Crystal  Symmetry  Theory  Rigidity modulus [GPa]  E [GPa]  Poisson ratio  Calculated density [g/cc]  Bulk modulus under hydrostatic loading [GPa]  Universal anisotropy index A^U
β2-F6Na2Th  -  r²SCAN  29.1  74.7  0.28  5.54  56.0  0.63
tetragonal Y<sub>5</sub>PtCu<sub>4</sub>  P4/mmm  r²SCAN  37.5  97.4  0.30  7.11  81.5  0.00